Calculated properties

trigonal CsAu3Te2 (P-3m1, no. 164) was studied in MACE-MPA-0 (machine-learned potential) (remark: doubtful: it relaxed to a cell whose proportions differ from the given one's by over 8%), where its C44 equals 6.61 GPa, its Poisson's ratio (Voigt–Reuss–Hill average) equals 0.364, its isotropic aggregate V_P equals 1.543 km s⁻¹, its shear sound speed (polycrystalline) equals 0.714 km s⁻¹ and its elastic Debye temperature θ_D equals 70.45 K.